Relaxed structures from a DFT study of an N vacancy near the interface of Si3N4 on the polar faces of GaN

They can include metastable forms and reference structures, such as a clean host or a free molecule. Learned potentials proposed many of the starting structures, and made any amorphous part.

A periodic cell (Ga150H42N291Si100, charge +1), relaxed in HSE06:
583
Lattice="11.0371 11.4701 0 -11.9201 11.4701 0 -0.2932 -0.2245 23.9293" pbc="T T T"
H -4.239 10.288 0.028
H 7.227 10.32 0.023
N 9.735 12.698 0.439
N 0.076 6.598 0.523
N -1.735 12.666 0.473
N -2.81 15.806 0.487
N -0.437 18.075 0.506
N -2.286 4.401 0.687
N 3.281 5.675 0.695
N -6.015 16.53 0.706
N 0.775 3.574 0.834
N 2.212 8.831 0.801
N -0.921 9.615 0.781
N -7.179 11.069 0.78
N 4.319 11.097 0.778
N -4.949 13.429 0.779
N 6.568 13.436 0.819
N -8.116 14.133 0.834
N 3.425 14.181 0.843
N 5.703 16.451 0.763
N 1.721 20.304 0.83
N -1.389 21.084 0.781
N -3.151 7.353 0.93
N -6.202 8.07 0.898
N -10.233 11.872 0.871
N 1.261 11.885 0.852
N 0.357 15.024 0.856
N 2.622 17.237 0.877
N -3.642 18.82 0.866
N 5.269 8.104 0.974
N -4.057 10.399 1.013
N 7.426 10.41 1.008
Ga -3.2 13.948 1.217
Ga -4.161 17.002 1.242
Ga 1.843 6.995 1.256
Ga -1.32 7.824 1.349
Ga -2.239 10.941 1.333
Ga 9.242 10.968 1.311
Ga 8.311 13.964 1.257
Ga -6.25 14.654 1.348
Ga -1.012 16.313 1.337
Ga 1.328 18.476 1.349
Ga -1.808 19.285 1.326
Ga 0.412 1.662 1.356
Ga -0.527 4.862 1.418
Ga 0.857 10.162 1.382
Ga -5.401 11.732 1.444
Ga -0.016 13.137 1.377
Ga 5.27 14.645 1.418
Ga 4.318 17.727 1.415
Ga 0.392 21.621 1.394
Ga 2.584 4.014 1.478
Ga -3.625 5.56 1.46
Ga -7.564 9.313 1.492
Ga 3.929 9.378 1.515
Ga 6.1 11.748 1.46
Ga -8.547 12.322 1.479
Ga 2.948 12.376 1.451
Ga 2.167 15.549 1.484
Ga -4.47 8.606 1.563
Ga 7.029 8.631 1.57
Ga 4.83 6.367 1.684
N -3.13 13.959 3.231
N -4.079 16.998 3.238
N 0.364 1.736 3.333
N -2.672 2.501 3.273
N -0.503 4.822 3.334
N 1.745 7.042 3.251
N -1.351 7.833 3.306
N -2.253 10.922 3.301
N 9.225 10.933 3.292
N -0.082 13.197 3.338
N -6.274 14.726 3.33
N -0.98 16.286 3.272
N 1.241 18.544 3.337
N -1.828 19.3 3.286
N 2.578 4.016 3.39
N -3.596 5.545 3.379
N -7.571 9.351 3.411
N 3.916 9.37 3.426
N 0.827 10.1 3.351
N -5.389 11.655 3.393
N 6.097 11.663 3.41
N -8.446 12.406 3.417
N 3.037 12.416 3.402
N 5.219 14.728 3.376
N 2.131 15.465 3.417
N 4.376 17.78 3.385
N 0.368 21.575 3.365
N 4.796 6.329 3.532
N -4.467 8.603 3.465
N 7.005 8.61 3.469
Ga -4.914 13.457 3.935
Ga -2.735 15.737 3.921
Ga 0.801 3.498 3.998
Ga -2.265 4.263 3.986
Ga -0.027 6.589 3.987
Ga -3.116 7.327 4.018
Ga 2.134 8.839 4.002
Ga -0.939 9.636 3.977
Ga -4.022 10.418 4.008
Ga 7.467 10.428 4.015
Ga -10.242 11.903 3.99
Ga 1.249 11.908 3.985
Ga -1.831 12.7 3.98
Ga 9.656 12.7 3.993
Ga 6.578 13.465 3.965
Ga -8.009 14.191 4.023
Ga 3.464 14.202 4.035
Ga 0.351 14.977 3.976
Ga -5.791 16.467 4.021
Ga 5.665 16.498 4.025
Ga 2.582 17.273 3.979
Ga -0.506 18.051 3.984
Ga -3.579 18.766 3.974
Ga 1.676 20.313 4.019
Ga -1.396 21.098 3.97
Ga 3.004 5.788 4.057
Ga -6.245 8.074 4.059
Ga 5.243 8.13 4.116
Ga -7.133 11.14 4.061
Ga 4.348 11.17 4.07
N 0.815 3.504 5.947
N -2.258 4.272 5.933
N -0.049 6.58 5.935
N -0.947 9.642 5.93
N -1.832 12.69 5.941
N -4.918 13.452 5.909
N 6.57 13.454 5.934
N 0.361 14.978 5.933
N -2.716 15.743 5.885
N 2.581 17.272 5.942
N -0.513 18.041 5.934
N -3.584 18.795 5.924
N -1.396 21.106 5.928
N -1.383 1.218 5.954
N -5.36 5.03 5.963
N 3.014 5.796 5.982
N -3.129 7.339 5.955
N -6.249 8.09 5.991
N 5.23 8.101 6.025
N 2.132 8.857 5.95
N -4.024 10.409 5.955
N 7.457 10.41 5.962
N -7.135 11.151 5.999
N 4.344 11.158 6.006
N -10.234 11.918 5.96
N 1.248 11.919 5.954
N -8.02 14.21 5.968
N 3.462 14.21 5.98
N -5.8 16.492 5.954
N 1.688 20.335 5.965
Ga 0.38 1.724 6.625
Ga -2.712 2.489 6.589
Ga 2.575 4.006 6.619
Ga -0.493 4.787 6.586
Ga -3.592 5.549 6.567
Ga 4.793 6.294 6.606
Ga 1.708 7.085 6.616
Ga -1.369 7.87 6.594
Ga -4.472 8.62 6.578
Ga 7.019 8.619 6.583
Ga -7.585 9.361 6.614
Ga 3.888 9.374 6.625
Ga -10.673 10.139 6.616
Ga 0.811 10.143 6.613
Ga -2.263 10.908 6.605
Ga 9.22 10.905 6.612
Ga -5.36 11.674 6.596
Ga 6.122 11.676 6.606
Ga -8.474 12.426 6.619
Ga 3.003 12.435 6.625
Ga -0.065 13.199 6.609
Ga -3.162 13.963 6.564
Ga -6.246 14.703 6.591
Ga 5.234 14.711 6.595
Ga 2.13 15.492 6.591
Ga -0.951 16.252 6.569
Ga -4.032 17.014 6.559
Ga 4.342 17.765 6.601
Ga 1.264 18.546 6.585
Ga -1.823 19.333 6.582
N -2.718 2.496 8.539
N -0.484 4.791 8.536
N -3.599 5.563 8.502
N -6.692 6.286 8.546
N 4.788 6.286 8.546
N 1.714 7.09 8.545
N -1.369 7.9 8.542
N -4.482 8.626 8.52
N 7 8.625 8.522
N -3.166 13.968 8.519
N -6.256 14.704 8.538
N 5.226 14.706 8.544
N 2.132 15.489 8.55
N -0.935 16.259 8.523
N -4.042 17.033 8.492
N 1.27 18.555 8.527
N -1.817 19.369 8.534
N 0.388 1.727 8.593
N 2.577 4.014 8.565
N -7.588 9.353 8.551
N 3.885 9.357 8.557
N -10.665 10.143 8.585
N 0.815 10.145 8.581
N -2.266 10.908 8.564
N 9.215 10.907 8.571
N -5.373 11.665 8.556
N 6.107 11.663 8.563
N -8.474 12.433 8.572
N 3.002 12.436 8.576
N -0.056 13.198 8.581
Ga -2.272 4.3 9.13
Ga -0.058 6.599 9.146
Ga -3.145 7.353 9.121
Ga -6.245 8.079 9.142
Ga 5.234 8.083 9.14
Ga -2.717 15.768 9.12
Ga -0.501 18.069 9.13
Ga -3.585 18.821 9.122
Ga -1.392 1.225 9.197
Ga 0.831 3.512 9.246
Ga -5.352 5.016 9.16
Ga 3.012 5.798 9.204
Ga -9.348 8.854 9.219
Ga 2.128 8.863 9.233
Ga -4.038 10.397 9.188
Ga 7.444 10.396 9.193
Ga -7.159 11.138 9.178
Ga 4.318 11.143 9.181
Ga -1.837 12.7 9.182
Ga -4.927 13.448 9.186
Ga 6.552 13.449 9.191
Ga -8.022 14.214 9.222
Ga 3.453 14.222 9.213
Ga 0.388 14.985 9.229
Ga -5.793 16.483 9.156
Ga 2.568 17.27 9.197
Ga -0.935 9.678 9.278
Ga -10.215 11.907 9.278
Ga 1.26 11.912 9.273
Ga -1.376 21.143 9.28
N -3.137 7.377 11.035
N -2.724 15.812 11.043
N -3.58 18.848 11.035
N -1.415 1.242 11.137
N -2.279 4.34 11.054
N -5.338 4.983 11.111
N 3.001 5.805 11.146
N -0.065 6.635 11.061
N -6.233 8.045 11.078
N 5.241 8.05 11.075
N -7.198 11.091 11.115
N 4.279 11.094 11.114
N -1.861 12.718 11.124
N -5.782 16.454 11.104
N 2.561 17.277 11.144
N -0.506 18.109 11.051
N 0.828 3.529 11.238
N -9.335 8.832 11.177
N 2.137 8.84 11.186
N -4.054 10.397 11.159
N 7.428 10.394 11.161
N 1.269 11.898 11.25
N -4.928 13.435 11.154
N 6.552 13.432 11.156
N -8.025 14.226 11.173
N 3.454 14.228 11.166
N 0.386 15.004 11.227
N -0.932 9.744 11.311
N -10.205 11.894 11.253
N -1.368 21.209 11.315
Ga -0.963 16.342 11.641
Ga -2.704 2.564 11.701
Ga -0.519 4.867 11.658
Ga -3.607 5.623 11.719
Ga -6.682 6.251 11.71
Ga 4.795 6.254 11.702
Ga -1.393 7.898 11.734
Ga -4.482 8.587 11.706
Ga 6.993 8.586 11.707
Ga -7.55 9.279 11.747
Ga 3.926 9.285 11.748
Ga -5.447 11.632 11.726
Ga 6.034 11.629 11.721
Ga -3.147 14.038 11.694
Ga -4.053 17.094 11.709
Ga -1.835 19.367 11.736
Ga 0.355 1.709 11.846
Ga 1.67 7.055 11.819
Ga -0.091 13.186 11.834
Ga -6.256 14.688 11.778
Ga 5.224 14.685 11.772
Ga 1.227 18.524 11.818
Ga 2.605 4.054 11.927
Ga -2.355 11.006 11.856
Ga 9.127 10.999 11.866
Ga -8.435 12.43 11.864
Ga 3.041 12.433 11.857
Ga 2.166 15.525 11.916
Ga -10.55 10.105 12.006
Ga 0.916 10.113 12.011
H 0.227 1.511 13.392
H -8.205 12.579 13.445
H 3.27 12.574 13.438
H -0.231 12.99 13.379
N -2.963 14.431 13.546
N -2.53 2.949 13.553
N -0.681 5.199 13.59
N -3.392 5.774 13.635
N -6.456 6.096 13.607
N 5.008 6.108 13.594
N -1.492 7.82 13.629
N -4.498 8.28 13.596
N 6.968 8.281 13.598
N -5.811 11.503 13.563
N 5.671 11.487 13.556
N -1.13 16.682 13.572
N -3.848 17.244 13.623
N -1.943 19.29 13.635
N 1.386 7.145 13.736
N -7.423 8.674 13.741
N 4.035 8.693 13.738
N 0.943 18.611 13.745
N 2.949 4.284 13.802
N 2.523 15.747 13.794
N -2.894 11.486 13.94
N 8.587 11.465 13.941
N -6.341 14.613 13.874
N 5.142 14.594 13.874
H -0.011 4.54 14.013
N -9.905 9.824 13.961
N 1.521 9.834 13.977
H -0.458 16.02 13.987
Si -2.322 4.571 14.081
H -7.217 9.608 14.125
H 4.248 9.624 14.126
H 6.113 14.846 14.086
H -5.372 14.872 14.088
Si -2.767 16.056 14.068
Si -3.084 7.417 14.155
Si -5.984 7.607 14.196
Si 5.472 7.617 14.193
Si -3.539 18.883 14.153
Si -0.229 6.841 14.262
Si -0.677 18.313 14.266
H 0.027 14.138 14.426
Si -7.371 16.131 14.358
Si 4.124 16.112 14.36
H 0.471 2.655 14.464
Si 2.354 8.362 14.478
H -2.159 10.992 14.493
H 9.329 10.973 14.488
Si 1.939 19.812 14.484
Si -4.517 11.197 14.634
Si 6.964 11.174 14.628
Si -6.3 12.829 14.604
Si 5.182 12.809 14.593
Si -3.079 13.201 14.71
Si 8.408 13.182 14.716
N 0.124 14.883 15.12
N 0.568 3.398 15.158
Si 2.189 3.915 15.281
Si -10.562 10.606 15.263
Si 0.864 10.611 15.283
N 6.83 12.84 15.297
N -4.648 12.865 15.296
Si 1.746 15.387 15.26
N 1.064 12.289 15.532
N -10.37 12.279 15.55
N -2.265 4.32 15.746
N -0.837 10.684 15.715
N -2.696 15.821 15.736
N -1.232 22.125 15.668
N -1.362 1.834 15.908
N -5.782 7.662 15.906
N 5.654 7.658 15.903
N -3.015 7.866 15.861
N -4.878 10.199 15.949
N 6.584 10.167 15.93
N 4.22 11.946 15.902
N -7.237 11.963 15.925
N -1.828 13.337 15.926
N -8.523 14.227 15.852
N 2.921 14.215 15.852
N -3.479 19.298 15.866
N -0.403 6.79 16.011
N -0.855 18.24 16.021
Si -1.288 14.952 16.127
N -7.217 16.336 16.084
N 4.273 16.292 16.093
Si -0.852 3.458 16.166
N -8.669 8.042 16.173
N 2.764 8.089 16.161
Si -0.082 0.804 16.289
Si -0.551 12.307 16.304
Si -8.865 12.67 16.305
Si 2.581 12.652 16.28
H -2.42 5.108 16.36
N 1.947 5.262 16.406
Si -4.442 8.605 16.444
Si 7.012 8.572 16.444
H -2.877 16.591 16.363
N 1.524 16.734 16.392
Si -1.68 7.586 16.901
Si -7.097 7.94 16.901
Si 4.336 7.95 16.896
N -10.196 10.008 16.897
N 1.244 10.061 16.937
Si -6.195 10.893 16.947
Si 5.268 10.866 16.918
Si -2.154 19.017 16.921
Si -7.347 14.848 16.98
Si 4.095 14.801 16.987
Si 0.487 5.758 17.147
H 5.974 13.513 17.067
H -5.446 13.569 17.121
Si 0.078 17.244 17.14
Si 3.441 5.41 17.212
Si 3.018 16.863 17.202
Si -0.411 10.235 17.334
Si -0.811 21.65 17.284
N -7.233 9.589 17.52
N 4.218 9.6 17.518
N -0.408 4.211 17.611
Si -8.961 9.168 17.601
Si 2.483 9.184 17.601
N -0.792 15.641 17.586
N 5.249 13.813 17.724
N -6.185 13.886 17.748
H -4.689 6.043 17.847
N -1.214 8.932 17.947
N 2.161 12.821 17.931
H -5.136 17.395 17.897
N -1.63 20.368 17.93
N -0.134 0.3 18.001
N -0.662 11.845 18.043
N -9.257 12.827 17.965
N -2.097 6.424 18.083
N 3.989 6.747 18.096
N -2.558 17.869 18.126
N 3.632 18.169 18.1
N 3.527 4.019 18.191
N 7.065 8.745 18.155
N -4.407 8.783 18.161
N -5.107 11.623 18.22
N 6.415 11.575 18.175
N 3.058 15.471 18.205
H -9.858 12.116 18.349
H 1.666 12.059 18.366
N 0.552 6.777 18.567
H -3.037 13.592 18.58
H 8.338 13.599 18.575
N 0.164 18.23 18.574
Si -3.564 5.985 18.793
Si 7.369 10.334 18.879
Si -4.142 10.378 18.899
Si 2.245 14.191 18.943
Si -4.04 17.351 18.875
Si -1.42 3.881 19.039
Si -9.089 14.196 18.982
Si -1.745 15.41 19.008
N -1.83 2.198 19.096
Si 5.483 12.732 19.152
Si -6.116 12.819 19.213
N -3.117 4.426 19.341
N -9.351 8.844 19.339
N 2.091 8.854 19.335
N -3.44 15.813 19.279
Si -1.117 0.674 19.399
Si -0.931 6.478 19.368
N -2.417 13.68 19.395
Si -1.354 18 19.367
N 8.983 10.661 19.491
Si -1.565 12.102 19.524
N -2.517 10.647 19.555
Si -1.798 20.769 19.632
Si -4.974 8.122 19.719
Si 6.488 8.092 19.723
Si -1.379 9.269 19.654
Si 4.186 6.325 19.836
Si 3.848 17.743 19.818
Si 1.531 7.294 19.923
Si 1.168 18.736 19.932
N 1.487 3.029 20.04
N -6.93 11.345 19.992
N 4.559 11.395 19.957
N -7.762 13.744 20.027
N 0.864 14.488 19.975
N -0.52 4.942 20.069
N 3.376 13.758 20.135
N -0.92 16.463 20.067
N -3.985 6.85 20.248
N 4.994 16.366 20.174
N 2.466 5.901 20.254
N -1.585 7.741 20.321
N -6.579 7.915 20.278
N 4.862 7.976 20.252
N -4.836 9.739 20.339
N 6.664 9.727 20.324
N -6.696 16.569 20.26
N 2.133 17.327 20.263
N -4.428 18.303 20.273
N -2.013 19.251 20.325
Si -4.36 4.036 20.436
N 5.967 13.942 20.362
N -9.725 11.815 20.505
N 1.722 11.777 20.507
N -5.377 13.954 20.482
Si -3.88 14.725 20.516
Si 1.176 4.666 20.604
N -0.022 9.868 20.59
Si -9.726 10.072 20.579
Si 1.729 10.054 20.586
Si 0.739 16.127 20.622
N -0.437 21.371 20.572
Si -6.694 9.716 20.823
Si 4.797 9.726 20.795
Si -8.084 12.226 20.8
Si 3.358 12.191 20.806
Si 4.468 14.827 20.755
Si -6.846 15.036 20.813
Si 1.137 1.584 21.04
N -0.488 0.944 21.1
H -0.379 10.661 21.131
Si 0.732 13.06 21.064
H -0.808 22.17 21.096
N -0.881 12.344 21.174
Si -3.231 18.814 21.448
Si -2.791 7.349 21.47
N 0.254 18.814 21.543
H -0.28 19.681 21.503
N 0.673 7.374 21.575
H 0.119 8.228 21.558
N -8.341 9.847 21.705
N 3.15 9.885 21.68
Si -4.207 10.065 21.928
Si 7.281 10.055 21.918
N -4.108 4.293 22.174
N -3.496 11.723 22.192
N 7.949 11.716 22.157
N 0.794 4.805 22.323
N -3.273 8.713 22.336
N 8.213 8.7 22.336
N 0.37 16.286 22.327
N -2.382 17.408 22.284
N -1.93 6.004 22.365
N -5.938 10.132 22.425
N 5.55 10.122 22.407
N -7.729 15.131 22.394
N 4.104 15.099 22.416
Si -1.662 1.24 22.492
N -1.366 3.019 22.526
H 7.145 12.255 22.495
N -7.837 12.398 22.482
N 3.687 12.398 22.475
N 1.321 13.756 22.538
N -1.586 14.39 22.548
N 1.58 2.202 22.583
H -5.972 6.116 22.564
Si -0.169 6.208 22.621
H 4.55 6.291 22.632
H -4.264 12.23 22.647
Si -2.016 12.639 22.57
Si -2.795 15.68 22.604
Si -0.612 17.672 22.618
Si -2.511 4.381 22.84
Si 5.361 16.189 22.941
Si 0.35 3.331 23.035
Si -7.43 10.801 22.959
Si 4.08 10.815 22.953
Si -8.614 13.782 23.047
Si 3.046 13.861 23.05
Si 0.06 14.797 23.069
Si 4.318 5.051 23.382
H 1.992 8.668 23.713
H -1.3 9.374 23.693
H 1.489 20.092 23.739
H -1.748 20.849 23.692
H -6.456 7.901 23.81
H -3.972 18.857 23.801
H -3.499 7.294 23.851
H 4.992 7.842 23.885
